We ran ωB97M-V/SMD//B3LYP-D4 with no outer waters on the aqueous [TaO(C3H7NO2)(OH)3(H2O)] complex (distorted octahedral, singlet, ligand bound by 1 carboxyl O, protonated at amine N; ligand, in any protonation state: L-alaninate) and found that its IAO charge on Ta is 1.87 e, its intrinsic atomic orbital charge on the L-alaninate ligand is 0.36 e, its IAO partial charge on the oxo oxygen is -0.82 e, its IAO charge per coordinated OH group (avg.) is -0.48 e, its q_IAO(H2O ligand) is 0.05 e and its partial charge on the most positive H atom from intrinsic atomic orbital analysis is 0.420 e.